With transition-state theory on rev-vdW-DF2//r2SCAN+rVV10, we obtain for the reaction O-H* + HfCl4 → O-HfCl3* + HCl at a full inhibitor layer of (dimethylamino)trimethylsilane (bound by SiMe3(NMe2) + H* → SiC3H9* + C2H7N; 2.5 per nm²) on amorphous RuO2 film on Ru(0001) bearing 3.8 OH/nm² (model of the native oxide on Ru) (1.57 nm² surface unit cell, gas-phase pressure of 10 Pa) (remark: not checked against measurements; from a constrained structure, not a true saddle; its electronic state is in doubt; one patch of a glass that a learned potential made; other bonds change too; the inhibitors move aside, over an unknown barrier; the top may be a constrained point on the way into the layer; with estimated vibrations) a base-10 logarithm of the per-site net rate in s⁻¹ at 150 °C, assuming no competing reactions of -11.1, a base-10 logarithm of the per-site net rate in s⁻¹ at 250 °C, assuming no competing reactions of -9.3 and a base-10 logarithm of the per-site net rate in s⁻¹ at 350 °C, assuming no competing reactions of -8.1.
With r2SCAN+rVV10, we obtain for the band of the C-H stretch of CH bonded to two C (4 modes per cell) at the reacting site after the step aniline → NHPh* + H* (aniline dissociates at a bond to H) on Cu(111) (clean) (0.9 nm² surface cell) (remark: such values missed their lab check in r2SCAN+rVV10; the product may have lower forms) a lower end of the band's harmonic frequency range of 3137 cm-1 and a harmonic wavenumber of the highest mode in the band of 3184 cm-1.
Calculations on the initial uptake of HfCl4 after the inhibitor butylphosphonic acid (100 Pa; a layer with a one-molecule gap in each cell wherever it stays) on bare Cu(111) against ZrO2(-111) (monoclinic, hydroxylated, 4.5 bridging OH per nm²) (precursor partial pressure 10 Pa) with transition-state theory on r2SCAN+rVV10 (no better than guessing on published processes) (remark: this method missed its lab check on sticking probabilities; first steps on ideal surfaces, not a film's selectivity; this approach missed its lab check on selectivity; uptake on Cu(111) is rough; uptake on ZrO2 is rough) yield a decadic logarithm of the uptake rate ratio r(Cu(111))/r(ZrO2) at 150 °C of -4.2, a decadic logarithm of the uptake rate ratio r(Cu(111))/r(ZrO2) at 250 °C of -3.5 and a decadic logarithm of the uptake rate ratio r(Cu(111))/r(ZrO2) at 350 °C of -2.9.
With PBEsol, we obtain for CuAu-type MgIn (remark: not checked against measurements) an a-axis Drude plasma energy squared of 97.9 eV² and a square of the intraband plasma energy along the c axis of 83.2 eV².
With LAK on r2SCAN geometries, we obtain for an O atom (bonded to 1 In, 1 Ga and 2 Zn at 1.84 to 2.27 Å) in amorphous InGaZnO4 (defect-free, quenched sample 2) (remark: such values missed their lab check; a learned potential made the glass) a NQCC C_Q for ¹⁷O of -2.91 MHz.
Calculations on gaseous BHEt (name: ethylhydridoboron) with B2GP-PLYP-D3(BJ)//ωB97X-D3(BJ) (remark: not checked against measurements) yield a vertical ionization potential of 7.85 eV.
Calculations on W on Si's site in ZrSi2 (Cmcm) (the 4c Si site whose nearest neighbor is Si at 2.60 Å) with RPBE + defect scattering theory (remark: not checked against measurements) yield an orientationally averaged specific residual resistivity (dilute limit) of 123 μΩ cm per at.%.
Calculations on H2 adsorbed on a full inhibitor layer of 1,2,4-triazole (bound by triazole + NH2* → C2H2N3* + NH3; 3.4 per nm²) on amorphous Si3N4 with 4.3×10¹⁴ cm⁻² NH2 and 4.3×10¹⁴ cm⁻² NH (surface cell area 1.16 nm²) with optB88-vdW//r2SCAN+rVV10 (remark: r2SCAN+rVV10 missed its lab check on layers' densities and losses; one patch of a glass that a learned potential made; the slab has a lower form) yield a molecular ΔE_ads (negative for binding) of -0.14 eV.
With r2SCAN-D4//ωB97X-D3(BJ), we obtain for the gas-phase dissociation CuCl(py) → CuCl + pyridine (py: pyridine) (remark: not checked against measurements) a dissociation energy at 0 K of 2.20 eV.
With HSE06, we obtain for the divacancy (V_Si–V_Si) in c-silicon (lowest formation energy configuration for each q) (remark: a charge isn't stable at this strain) a change in defect formation energy at -2% biaxial strain in the (001) plane, most favorable orientation, charge state +1, Fermi level at the VBM of -814 meV.
Calculations on the reaction Ti(N(CH3)2)2Cl2* + AlCl2* → Ti(N(CH3)2)2Cl* + AlCl3* on Al-terminated γ-TiAl(110) with optB88-vdW//rev-vdW-DF2 (remark: this method puts whole depositions too far uphill) yield a surface reaction energy ΔE, each adsorbate in its own cell of 0.08 eV.
Calculations on the gallium–platinum neutral-atom pair in isolation (lowest-lying state found, central collision (b = 0), energy in the centre-of-mass frame) with scalar-relativistic LDA (remark: not checked against measurements) yield an apsis of the collision at 300 eV of 0.895 Å, an apsis of the collision at 1000 eV of 0.667 Å and an apsis of the collision at 3000 eV of 0.4938 Å.
Calculations on the cobalt disilicide(221) surface (CaF₂ structure, non-reconstructed, cut off-axis from (111), complete Si–Co–Si sandwich atop each terrace, step-edge termination with the next-to-lowest PBEsol energy midway between the Si-rich and Co-rich limits, fewest neighbors on Si (4), 1 more Si per edge repeat than bulk and terraces account for) with LDA on rescaled PBEsol geometries (remark: not checked against measurements) yield an E_surf (chemical potentials midway between the pure elements' limits) of 2.23 J/m^2.
With r2SCAN on r2SCAN+rVV10 geometries, we obtain for the adsorbed product of the step O-SiH(NMe2)2* + H → O-SiH(NMe2)(NMeCH2)* + H2 (earlier: SiH(NMe2)3 binds at O-H and loses NMe2 as HNMe2) on (101)-oriented α-cristobalite SiO2 with a single-silanol surface concentration of 4.9 × 10¹⁴ cm⁻² (adsorbate coverage of 0.61 per nm²) (remark: the product may have lower forms) a change in the vacuum energy level from the adsorbate-free to the adsorbate-covered surface of -0.50 eV.
Calculations on an In atom (bonded to 5 O at 2.07 to 2.23 Å) in amorphous In-Ga-Zn oxide (In:Ga:Zn = 4:2:3) (defect-free, quenched sample 1) with LAK on r2SCAN geometries (remark: such values missed their lab check, which had only other elements; a learned potential made the glass) yield a C_Q(¹¹⁵In) of 189 MHz.
Calculations on CH3NC(ads) on Mo5Si3(110) with Si termination with optB88-vdW//rev-vdW-DF2 (remark: the same calculation in rev-vdW-DF2 missed its lab check) yield an E_f [CH4(g)/NH3(g)/H2(g) reference] of 2.35 eV.
Calculations on 2H-MoS2 (P63/mmc) substitutionally doped with niobium to 3.7×10²⁰ cm⁻³ (2% of the molybdenum sites) (layered bulk, neutral dopants in a periodic supercell, undoped r2SCAN+rVV10 lattice parameters, without SOC) with LAK on r2SCAN+rVV10 geometries (remark: not checked against measurements) yield a free-hole-to-acceptor ratio p/N_A of 1.
With CCSD(T) with measured sublimation enthalpies and rev-vdW-DF2's formation energy of the solid, we obtain for the reaction TiCpCl3(g) + 4 SiH2I2(g) → TiSi2(s) + CpH(g) + 3/2 SiCl2(g) + 1/2 SiI2(g) + 7 HI(g) an enthalpy of reaction at 298 K of 7.52 eV.
With optB88-vdW//rev-vdW-DF2, we obtain for CO adsorbed on Ru(10-15) (supercell area of 1.35 nm²) (remark: the surface itself rearranges) an integral adsorption energy per adsorbate at 16.2 nm⁻² (negative if bound) of -1.33 eV.
Calculations on tantalum on the indium site (Ta_In) in cubic indium phosphide (No. 216) with HSE06 (remark: spin-orbit coupling matters here, and is left out; less sure for a partly filled d or f shell) yield a (1+/2+) level relative to the valence band maximum of 0.49 eV, a (1+/2+) level's depth below the conduction band minimum of 0.92 eV, a (0/1+) level relative to the valence band maximum of 0.92 eV and a (0/1+) level's depth below the conduction band minimum of 0.50 eV.
With HSE06, we obtain for tungsten on the tantalum site (W_Ta) in B-tantalum pentoxide (remark: spin-orbit coupling matters here, and is left out; less sure for a partly filled d or f shell; a charge may not be stable; the host's gap is unsure) a (1-/0) level relative to the valence band maximum of 4.16 eV, a (1-/0) level's depth below the conduction band minimum of 0.60 eV, a (2-/1-) level relative to the valence band maximum of 4.38 eV, a (2-/1-) level's depth below the conduction band minimum of 0.38 eV, a (3-/2-) level relative to the valence band maximum of 4.68 eV and a (3-/2-) level's depth below the conduction band minimum of 0.08 eV.
Calculations on interstitial Fe in BN (F-43m) (charge +2, no free-carrier scattering, 1e20 defects/cm³) with PBEsol (partly with r2SCAN force constants) + T-matrix and Boltzmann transport (remark: the same calculation in r2SCAN missed its lab check on dopants that give free carriers; the defect's scattering is probably a little low; from a small supercell, whose images affect the defect strongly; rough, as an atom is too loosely held to be harmonic) yield an average phonon-defect scattering rate at 3 THz of 37 ns⁻¹, an average phonon-defect scattering rate at 4 THz of 60 ns⁻¹, an average phonon-defect scattering rate at 6 THz of 150 ns⁻¹, an average phonon-defect scattering rate at 8 THz of 240 ns⁻¹, an average phonon-defect scattering rate at 12 THz of 240 ns⁻¹ and an average phonon-defect scattering rate at 16 THz of 190 ns⁻¹.
With DD-PBE0, we obtain for chlorine substituting for oxygen in amorphous indium gallium zinc oxide (In:Ga:Zn = 1:4:1) (former O site (originally 2 × Zn at 1.96/1.98 Å, 1 × Ga at 2.02 Å, 1 × In at 2.17 Å)) (remark: a learned potential made the glass; not checked against measurements; one site in one model) an energy change on filling the oxygen vacancy from ½Cl2 (charge 0 before and +1 after, Fermi level at the conduction band edge, negative if favourable) of -1.00 eV and an energy change on filling the oxygen vacancy from ½Cl2 (charge +2 before and +1 after, Fermi level at the conduction band edge, negative if favourable) of -2.32 eV.
Calculations on WO2F2(a) → WO2F(a) + F(a) on the Si-terminated (112) face of the tetragonal polymorph of WSi2 with optB88-vdW//rev-vdW-DF2 (remark: the same calculation in rev-vdW-DF2 missed its lab check; the barrier may be too low, as DFT didn't follow the whole path) yield an E_TS − E_IS, with the adsorbed reactant as initial state of 0.38 eV and an energy of the activated complex relative to the reactant in the gas phase of -2.68 eV.
Calculations on an ordered monolayer of the phosphonic acid C10H6F17O3P (R-PO(OH)2 → RPO3* + H2, R = 1H,1H,2H,2H-perfluorodecyl) on pristine (100) face of TiN (2.8 molecules/nm², 1 per cell) with optB88-vdW on rev-vdW-DF2 geometries (remark: not checked against measurements; noisy by about 0.05 eV) yield a work function Φ of the uncoated substrate of 3.20 eV.
With B3LYP-D4/C-PCM, we obtain for the second transition state in the aqueous cleavage of the Si-O bond of Si(OH)-O at a corner of the cage Si4O6, whose other corners bear H (a cluster model of SiO2) by acid hydrolysis with H3O⁺ (3 further explicit waters, etchant at 1 mol/L, associative path; at this point: Si-O breaks and 2 H transfers) a Si–O_LG distance (LG: leaving group) of 1.941 Å and an imaginary frequency (absolute value) of 465 cm-1.
With harmonic transition-state theory on RPBE//rev-vdW-DF2, we obtain for the reaction W(Cp)* → W* + (Cp)* on W(110) (remark: no saddle, and the path may rise further) a decadic logarithm of the forward rate coefficient in s⁻¹ at 200 °C of 3.4, a decadic logarithm of the forward rate coefficient in s⁻¹ at 300 °C of 4.8, a decadic logarithm of the forward rate coefficient in s⁻¹ at 400 °C of 5.8 and a log10 of the site-normalized backward rate constant in s⁻¹ at unit coverages, 300 °C of 10.1.
With PBEsol (partly with r2SCAN force constants) + T-matrix and Boltzmann transport, we obtain for As on Ga's site in beta-Ga2O3 (C2/m) (octahedral Ga site, charge +2, no free-carrier scattering, 1e20 defects/cm³) (remark: the same calculation in r2SCAN missed its lab check on dopants that give free carriers; the longest shear waves are probably too slow) a mean phonon-defect scattering rate τ⁻¹ at 1 THz from the mass perturbation V_M alone of 0.00052 ns⁻¹.
Calculations on the gas-phase reaction MoO2Br2 + SiH(OSiH3)3 → MoH(O)(OSi(OSiH3)3)Br2 (second reactant: a molecular model of a hydride; surface modeled: silica) with r2SCAN-D4//ωB97X-D3(BJ) (remark: not checked against measurements) yield a 298 K activation enthalpy for the singlet channel measured from the separated-reactant asymptote of 56.5 kJ mol⁻¹.
With optB88-vdW//rev-vdW-DF2, we obtain for the reaction MoOCl4(g) + 4/3 CH3OH(g) → Mo(s) + 1/3 CO2(g) + CO(g) + 4 HCl(g) + 2/3 H2O(g) (remark: this method missed its lab check, putting depositions too far uphill) a reaction energy (electronic) of 2.88 eV, a reaction free energy at 200 °C with each gas at 1 bar of 0.09 eV, a reaction free energy at 300 °C with each gas at 1 bar of -0.40 eV and a reaction free energy at 400 °C with each gas at 1 bar of -0.88 eV.
With r2SCAN-D4//ωB97X-D3(BJ), we obtain for the gas-phase dissociation AlMe(nBu) → Al(nBu) + CH3 (remark: not checked against measurements) a dissociation energy at 0 K of 2.07 eV.
With HSE06-D3(BJ)//r2SCAN+rVV10, we obtain for the etch step HCl(g) → Cl (on 2 In) + H (on 1 O) (HCl splitting its H-Cl bond, starting over In and O) on adsorbate-free bixbyite In2O3(111) (cell area 1.78 nm²) (remark: not checked against measurements) a ΔE (separated reactants → product) of -2.79 eV.